compound & space group & system & theory & result \\
\hline
As$_2$Se$_3$ & C2/m & (100) slab, top layer Se, then As & r2SCAN+rVV10 & calculated band gap energy at the crystal face 0.77 eV \\
SrCu2S2 & Pnma & (210) surface, ending in S over S and Sr & r2SCAN & surface energy σ 0.66 J/m2 \\
beta-brass (CuZn) & Pm-3m & (111) surface, ending in half a plane of Cu over Zn & r2SCAN & change in distance of the outermost Cu atoms from the slab midplane on relaxation -0.38 Å \\
GaAs & - & Cr migration by the interstitial mechanism, zinc-blende, charge +1, unpaired electrons: 5 & RPA+ on r2SCAN's orbitals & activation energy for 3D migration 0.48 eV \\